We ran DFT-r2SCAN on monoclinic SrZrGe₂O₇ (space group C2, no. 5) and found that its static dielectric constant κ is 13.

When thenardite-type disilver sulfate is calculated with DFT-r2SCAN, the static dielectric constant κ is 11.

When InGaTe3 (space group Cc) is calculated with r2SCAN and r2SCAN+rVV10, the static dielectric constant κ is 13.

When trigonal SrMnTeO₆ (space group P312, no. 149) is calculated with r2SCAN+U and HSE06, the static dielectric constant κ is 10.

We ran DFT-r2SCAN on SrCa2O3 (space group P-3m1) and found that its static dielectric constant κ is 15.

We ran r2SCAN+U and PBEsol+U on NiGaF6 (space group R-3) and found that its static dielectric constant κ is 8.

When SrB2S4 (space group P21/c) is calculated with DFT-r2SCAN, the static dielectric constant κ is 10.

When orthorhombic NiMnO₂(OH) (space group Cmc2₁, no. 36) is calculated with r2SCAN+U and HSE06, the static dielectric constant κ is 9.

When trigonal MgInAlF₆ (space group P312, no. 149) is calculated with DFT-r2SCAN, the static dielectric constant κ is 12.

When tetragonal CuAlSnSe₄ (space group I-4, no. 82) is calculated with r2SCAN and r2SCAN+rVV10, the static dielectric constant κ is 11.

We ran r2SCAN+rVV10 and HSE06 on triclinic C₁₀H₈MnN₆O₄S₂ (space group P-1, no. 2) and found that its static dielectric constant κ is 5.

We ran r2SCAN+U and HSE06 on RbMnF4·H2O (space group C2/c) and found that its static dielectric constant κ is 6.

When triclinic CsH₃P₂O₆ (space group P-1, no. 2) is calculated with DFT-r2SCAN, the static dielectric constant κ is 8.

When tetragonal AuInTe₂ (space group I-42m, no. 121) is calculated with r2SCAN and r2SCAN+rVV10, the static dielectric constant κ is 11.

We ran DFT-r2SCAN on chalcopyrite silver aluminium diselenide (space group I-42d, no. 122) and found that its static dielectric constant κ is 8.

We ran r2SCAN+U+rVV10 and HSE06 on triclinic Mn(H₂PO₄)₂·4H₂O (space group P-1, no. 2) and found that its static dielectric constant κ is 5.

When tetragonal ordered Cu₃Ta₀.₅Nb₀.₅S₄ (space group P-4m2, no. 115) is calculated with DFT-r2SCAN, the static dielectric constant κ is 6.

We ran DFT-r2SCAN on tetragonal CaCu₂F₈ (space group I422, no. 97) and found that its static dielectric constant κ is 5.

We ran r2SCAN+U+rVV10 and HSE06 on hexagonal Cs₃Cr₂Cl₉ (space group P6₃/mmc, no. 194) and found that its static dielectric constant κ is 5.

When HfZrO4 (space group Cmmm) is calculated with DFT-r2SCAN, the static dielectric constant κ is 30. When Hf0.5Zr0.5O2 (alloy, Pca21) is measured, the static permittivity is 36 (10 nm film, 1 kHz, zero bias, oxygen-rich (10 s ozone dose), ferroelectric, small-signal capacitance).

We ran r2SCAN and r2SCAN+rVV10 on monoclinic AgGaTeSe (space group Cc, no. 9) and found that its static dielectric constant κ is 11.

When tetragonal Nb₂RuPdSn₂ (space group I-42d, no. 122) is calculated with DFT-r2SCAN, the static dielectric constant κ is 35.

We ran r2SCAN and r2SCAN+rVV10 on sulvanite-type copper tantalum telluride and found that its static dielectric constant κ is 9.

When hexagonal tellurium(VI) oxide (TeO₃) (space group P6₃22, no. 182) is calculated with DFT-r2SCAN, the static dielectric constant κ is 13.